Within GGA-PBEsol, interstitial P at the Σ9 (114)[1-10] symmetric tilt grain boundary in bcc W (one P atom per 0.21 nm² of boundary, pulled along its normal at 0 K with the lateral lattice held, 34-site bicrystal 4.5 Å across at its narrowest with boundaries 13 Å apart, strain counted from the clean bicrystal's length, tension positive) is found to have a normal stress at 14.25% strain of 29.9 GPa.
a perfect crystal of bcc Mo (pulled normal to (112) at 0 K with the lateral lattice held and no shear, in its smallest cell, which allows no slip, tension positive) was studied in r²SCAN, where its normal stress at 34.5% strain equals 44.3 GPa, its normal stress at 35.25% strain equals 44.3 GPa, its normal stress at 36% strain equals 44.2 GPa, its normal stress at 39% strain equals 43.9 GPa and its normal stress at 42% strain equals 43.5 GPa.
Within GGA-PBEsol, the Σ = 5 (310) symmetric tilt boundary about [001] in fcc copper decorated with substitutional tellurium (one Te atom per 0.20 nm² of boundary, pulled along its normal at 0 K with the lateral lattice held, 40-site bicrystal 3.6 Å across at its narrowest with boundaries 12 Å apart, strain counted from the clean bicrystal's length, tension positive) is found to have a normal stress at 0% strain of -6.8 GPa, a normal stress at 3% strain of -1.0 GPa, a normal stress at 6% strain of 4.0 GPa, a normal stress at 9% strain of 8.1 GPa, a normal stress at 12% strain of 11.0 GPa and a normal stress at 15% strain of 12.1 GPa.